clean germanium (001) surface with a 2×1 reconstruction, reaction C2H4(g) → C2H4* (addition to dangling bonds; one C atom bonds to each site) at the two atoms of one dimer (bare Ge and bare Ge), 2.56 nm² cell
functional: transition-state theory on HSE06-D3(BJ)//r2SCAN+rVV10
remark: r2SCAN+rVV10 missed its lab check on barriers
log10 of the gas-surface reaction rate in s⁻¹ per free site at a reactant gas pressure of 1 Torr and 300 °C: 4.2
log10 of the gas-surface reaction rate in s⁻¹ per free site at a reactant gas pressure of 1 Torr and 400 °C: 3.9
log10 of the gas-surface reaction rate in s⁻¹ per free site at a reactant gas pressure of 1 Torr and 500 °C: 3.6
log10 k$_{ads}$→TS (k in s⁻¹) at 300 °C: 9.1
log10 k$_{ads}$→TS (k in s⁻¹) at 400 °C: 9.6
log10 k$_{ads}$→TS (k in s⁻¹) at 500 °C: 9.9

otherwise clean Si(001)-2×1, with its top layer of Ge, reaction CH(CH3)2* → H* + C3H6(g) (β-hydride elimination; the group's β H atom goes to a surface Ge atom that is two bonds from its site) at the two atoms of one dimer (Ge-CH(CH3)2 and Ge-H), 2.36 nm² cell
functional: r2SCAN+rVV10
remark: not checked against measurements; a spin crossing wasn't calculated; a state with two lone dangling bonds may have a lower, spin-polarized form
E$_{a}$: 1.75 eV
reverse activation energy relative to the adsorbed products: 0.70 eV
overall barrier height including desorption, max(E$_{j}$ − E$_{i}$) over all states i and later states j: 1.90 eV

an isolated pair of neutral Na and Co atoms, lowest electronic state found, spin-unrestricted
functional: scalar-relativistic r2SCAN
remark: spin-contaminated, so the true ground state's may differ
net unpaired electron count at an internuclear distance of 0.3 Å: 0.00

O-site Cl dopant in amorphous InGaZnO (In/Ga/Zn = 5/1/3), mean over sites
functional: HSE06 (relaxed in HSE06)
remark: a learned potential made the glass; not checked against measurements; the sites that gave a value needn't be typical
reaction energy E$_{r}$ for occupying the vacant O site from ½Cl$_{2}$ (charge state going from 0 to +1, electron chemical potential at the CBM, negative if downhill): -1.35 eV
reaction energy E$_{r}$ for occupying the vacant O site from ½Cl$_{2}$ (charge state going from +2 to +1, electron chemical potential at the CBM, negative if downhill): -0.94 eV

the gas-phase dissociative ionization e⁻ + MoCl3I → MoCl3 + I⁺ + 2 e⁻
functional: r2SCAN-D4//ωB97X-D3(BJ)
remark: not checked against measurements; includes a large, rough spin-orbit shift
minimum energy thermochemically required for the reaction at 0 K: 12.76 eV

BH on F-precovered Mo(110) (10.7 F/nm²), 1.12 nm² cell
functional: rev-vdW-DF2
remark: the layer rearranges into a higher form than its reference, and a lower one may exist; the layer has a lower arrangement that the search missed
net atoms-in-molecules (AIM) charge of the adsorbate: -0.47 e
ΔWF on adsorption: 0.16 eV
largest harmonic frequency of the adsorbed species: 2519 cm⁻¹

B–hfac bond cleavage on Ru(0001) (BOC(CF$_{3}$)(CHC(CF$_{3}$)(O))* → hfac* + B*), hfac: hexafluoroacetylacetonate
functional: harmonic transition-state theory on r2SCAN+rVV10//rev-vdW-DF2
remark: the same calculation in rev-vdW-DF2 missed its lab check on barriers; the barrier may be too low, as DFT didn't follow the whole path
log10 of the forward rate constant in s⁻¹ at 200 °C: 0.0
log10 of the forward rate constant in s⁻¹ at 300 °C: 2.2
log10 of the forward rate constant in s⁻¹ at 400 °C: 3.7
log10 of the reverse rate constant in s⁻¹ at 300 °C, per site at unit coverages: 5.5

zinc-blende InP in F-43m
functional: PBEsol (partly with r2SCAN force constants) + Boltzmann transport (3- and 4-phonon and isotope scattering)
remark: only informally compared with measurements
thermal conductivity (lattice part, 200 K): 95.1 W m-1 K-1
thermal conductivity (lattice part, 300 K): 51.1 W m-1 K-1
thermal conductivity (lattice part, 400 K): 33.3 W m-1 K-1
thermal conductivity (lattice part, 600 K): 18.0 W m-1 K-1
experiment: thermal conductivity 68 W/(m K) (zincblende, 298 K)

OH-terminated m-ZrO$_{2}$($\bar{1}$11) (4.5 bridging OH nm⁻²), C atom (in C6H17N2OZr; bonded to 2 H, N and C; one of 2 alike) of the adsorbed product of the step O-Zr(NEtMe)3* + H2O → O-Zr(NEtMe)2(OH)* + HNEtMe (earlier: Zr(NEtMe)4 binds at O-H and loses NEtMe as HNEtMe), coverage 0.75 per nm²
functional: r2SCAN ΔSCF on r2SCAN+rVV10 geometries
remark: not checked against measurements; the product may have lower forms
core-level C 1s binding-energy shift (relative to C bonded to 2 H, N and C in gaseous Zr(NEtMe)4): -0.30 eV
initial-state part of the C 1s shift (relative to C bonded to 2 H, N and C in gaseous Zr(NEtMe)4): 0.39 eV
final-state (screening) part of the C 1s shift (relative to C bonded to 2 H, N and C in gaseous Zr(NEtMe)4): -0.69 eV

SiO2 on the polar faces of Al0.25Ga0.75N, O atom (bonded to 2 Si at 1.62 to 1.63 Å with an angle of 127°; 6.1 Å into the amorphous SiO2 from the interface at the N face (000-1) of Al0.25Ga0.75N) in a stack
functional: r2SCAN ΔSCF on HSE06 geometries
remark: atoms' shifts narrowly missed their lab check; one small model of the interface
core-level shift (CLS) of O 1s from its mean binding energy at interior sites of the amorphous SiO$_{2}$: -0.09 eV

Rh/Ir(100) (single adatom)
functional: PBEsol
remark: the same calculation in r2SCAN+rVV10 missed its lab check on barriers
activation energy for adatom hopping along the easiest direction: 1.091 eV
activation energy for adatom exchange with a surface atom: 1.186 eV

bare cubic TaN(100), distorted, C atom (in C2H3O; bonded to O and C, and to Ta of the surface) of reacted acetic acid (split into C2H3O (on Ta) and OH (on Ta)), coverage 0.65 per nm²
functional: PBEsol ΔSCF on r2SCAN+rVV10 geometries
remark: its lab check passed, but had no case like this; the thin slab distorts; the surface is metastable, as it has a lower form; the slab is probably too thin, so it may be 0.4 eV off; other products may be lower
C 1s core-level binding energy relative to E$_{F}$ (calibrated against one experimental peak): 284.60 eV